When Tl2GeSeTe (P21/m) is calculated with PBEsol, the lowest zone-centre optic mode frequency (negative when imaginary) is 20.63 cm^-1. When MnPt4 (I4/m) is calculated with HSE06 (remark: not the ground state), the lowest zone-centre optic mode frequency (negative when imaginary) is 105.9 cm^-1. When Ti2Rh (I4/mmm) (-1% biaxial strain in the (100) plane) is calculated with PET-MAD-S 1.6 (machine-learned potential), the lowest zone-centre optic mode frequency (negative when imaginary) is 187.4 cm^-1. When C15 LaMg2 (Fd-3m) is calculated with optPBE-vdW, the lowest zone-centre optic mode frequency (negative when imaginary) is 58.46 cm^-1. We ran PBEsol on CaPdNiP2 (I-4m2) and found that its lowest zone-centre optic mode frequency (negative when imaginary) is 113.3 cm^-1, its e-ph resistivity at 300 K (I ∥ ab) is 23.95 micro-ohm cm, its ρc (phonon-limited, 300 K) is 10.36 micro-ohm cm, its electron-phonon mass enhancement parameter λ is 0.349 and its 300 K electron mean free path is 8.241 nm. We ran PET-OMat-S (machine-learned potential) on V3C (Cmcm) and found that its lowest zone-centre optic mode frequency (negative when imaginary) is 192.7 cm^-1. Experimentally, Y2O3 (C2/m) has a refractive index of 1.97 (B, at 589 nm). Experimentally, Y2O3 (Ia-3) has an electronic permittivity of 3.7 (from n squared). We ran r2SCAN on monoclinic Y2O3 and found that its lowest zone-centre optic mode frequency (negative when imaginary) is 92.11 cm^-1, its average high-frequency dielectric constant is 4.035 and its polarization-averaged long-wavelength refractive index is 2.009. We ran PBEsol on In2C3N6 (C2/m) (-1.5% uniaxial strain along [100]) and found that its lowest zone-centre optic mode frequency (negative when imaginary) is 88.65 cm^-1. We ran PBEsol on InGa3PSb2As (Pmm2) (-2% uniaxial strain along [001]) and found that its lowest zone-centre optic mode frequency (negative when imaginary) is 51.30 cm^-1. When Ta2MoN3 (R32) (+2% uniaxial strain along [0001], other dimensions held) is calculated with PBEsol, the lowest zone-centre optic mode frequency (negative when imaginary) is 194.2 cm^-1. When Nb2Re3 (C2/m) is calculated with HSE06, the lowest zone-centre optic mode frequency (negative when imaginary) is 119.6 cm^-1. When Sc3Al2AgSe8 (R3m) is calculated with HSE06, the lowest zone-centre optic mode frequency (negative when imaginary) is 49.60 cm^-1.